First-principles data

| formula | symmetry | case | method | remark | result |
|---|---|---|---|---|---|
| beta-Ga2O3 | C2/m | interstitial O, charge +1, at a 3-fold site of O, C1 symmetry, atom: the defect's O, with 1 O and 1 Ga as neighbours | r2SCAN | - | highest single-atom vibrational wavenumber with all other atoms frozen 841 1/cm; ν̃_E (intermediate-stiffness axis, all other atoms fixed) 383 1/cm; Einstein-oscillator wavenumber ν̃_E for one atom vibrating along its axis of smallest force constant in an otherwise rigid lattice 268 1/cm |
| cubic In<sub>2</sub>O<sub>3</sub> | - | C interstitial defect, dopant-favourable growth limit, μ_C − μ_C(elemental) = 0 eV | r2SCAN with HSE06 band edges + a hydrogenic model with r2SCAN's band mass | a lower state may be missing; not checked against measurements | defect formation energy at the valence band maximum (q = +1) 1.15 eV; defect formation energy at the valence band maximum (q = 0) 3.73 eV |
| vitreous Al<sub>2</sub>O<sub>3</sub> | - | reaction Al-O + H2O → Al-OH + H-O of one molecule with one Al-O bond, for one representative 1.78 Å Al–O bond, attacked Al coordinated by 5 O, leaving O by 3 Al, at 129° and 136° to the breaking bond | PBE0-D3(BJ) on r2SCAN+rVV10 geometries | barely checked against measurements; a learned potential made the glass; other bonds change too; probably about 0.2 eV too low, to judge by coupled cluster on molecules; the search is unsure in glasses with a metal; the attacked bond doesn't fully break; a higher saddle may lie on the way | transition-state energy relative to the gas-phase molecule and pristine glass 1.59 eV |
| gas-phase dissociative ionization e⁻ + CoMe(CO)4 → Co(CO)4 + CH3⁺ + 2 e⁻ | - | - | ωB97M-V//ωB97X-D3(BJ) | not checked against measurements; the double hybrid and the other functionals disagree | thermodynamic threshold energy at 0 K 11.34 eV |
| the reaction MoO2I2* → MoOI2* + O* on Si-terminated Mo5Si3(110) | - | - | harmonic transition-state theory on RPBE//rev-vdW-DF2 | it probably has a faster way to split | log10 k<sub>f</sub>(200 °C) in s⁻¹ 7.2; log10 k<sub>f</sub>(300 °C) in s⁻¹ 8.1; log10 k<sub>f</sub>(400 °C) in s⁻¹ 8.8; log10 of the site-normalized backward rate constant in s⁻¹ at unit coverages, 300 °C 0.9; log10 of the probability of reaction per surface impingement from the gas at 300 °C 0.0 |
| amorphous SiO<sub>2</sub> surface with a Si-CH<sub>3</sub> density of 4.1 nm⁻² | - | (cyclopentadienyl)tris(dimethylamido)hafnium adsorbed, 1.45 nm² surface unit cell, gas-phase pressure of 10 Pa | transition-state theory on HSE06-D3(BJ)//r2SCAN+rVV10 | not checked against measurements; one patch of a glass that a learned potential made; the slab may have a lower form | log10 θ<sub>mol</sub>,eq (fractional, non-reactive) at 250 °C -7.1 |
| cyclo[CH2CH2CH2CH2CH2CH] adsorbed on N/Ti-terminated TiN(100) | - | - | rev-vdW-DF2 | - | net QTAIM charge on the adsorbate -0.53 e; adsorption-induced work function change at a coverage of one adsorbate per 1.07 nm² 0.29 eV; ω<sub>max</sub> of the adsorbate (harmonic) 2959 1/cm |
| gaseous CaMe | - | name: methylcalcium | PBE0-D3(BJ)//ωB97X-D3(BJ) | not checked against measurements | VIE 5.52 eV; ionization energy (adiabatic) 5.49 eV; electron affinity at the fixed neutral geometry 0.80 eV; AEA 0.84 eV; first VDE of the corresponding monoanion 0.83 eV |